Calculated properties

formula & space group & case & theory & remark & result \\
\hline
tetragonal ordered Ge₀.₁₂₅Si₀.₈₇₅ & P-4m2, no. 115 & +4.5% isotropic strain within the (001) plane & GFN1-xTB (tight binding) & - & strain energy per atom 32.11 meV/atom; direction-averaged in-plane stress σip (positive for tension) 4.797 GPa \\
monoclinic La₂AlPtGe₂ & Pc, no. 7 & - & HSE06 hybrid DFT & - & computed bandgap 0.00 eV \\
InGa3PSb3 & P3m1 & +2% uniaxial strain along [0001] & DFT (PBEsol) & - & softest optical mode frequency at q = 0 (negative if unstable) 30.23 cm-1 \\
cubic RuCuAl₂ & Fm-3m, no. 225 & - & DFT-LDA & - & electronic DOS in a window of about ±0.2 eV centered on the Fermi energy 0.385 states/eV per atom; mean Fermi velocity ⟨vF⟩ 7.082 10⁵ m/s; GH 57.92 GPa; VRH Young's modulus 157.4 GPa; second-order elastic constant C11 213.0 GPa; second-order elastic constant C12 173.0 GPa \\
rhombohedral strontium zinc oxide & R-3m, no. 166 & at 3 GPa & r2SCAN meta-GGA & - & softest optical mode frequency at q = 0 (negative if unstable) 118.6 cm-1 \\
rhombohedral Li₂CdSnBr₆ & R3, no. 146 & -1.5% isotropic strain within the (10-10) plane & MACE-MPA-0 (machine-learned potential) & without LO-TO splitting & maximum zone-center phonon frequency (no LO-TO splitting) 231 cm-1 \\
rhombohedral LaPtNiAl & R3m, no. 160 & - & PBEsol+DMFT & - & computed bandgap 0.00 eV \\
orthorhombic Ba₂CoO₃ & Immm, no. 71 & - & CHGNet 0.3.0 (machine-learned potential) & - & GH 22.00 GPa; VRH Young's modulus 59.00 GPa; Poisson's ratio (Voigt–Reuss–Hill average) 0.341; polycrystalline longitudinal sound velocity 3.946 km s⁻¹; vt (polycrystal) 1.939 km s⁻¹; Debye temperature (elastic) 247.2 K \\